Simulation summary

Task: estimate the DFT-PBE result for PbZr3O4F6 [Fm-3m].
Answer: calculated largest eigenvalue gap in the neighborhood of the Fermi level 2.807 eV and calculated energy gap between occupied and unoccupied states 2.807 eV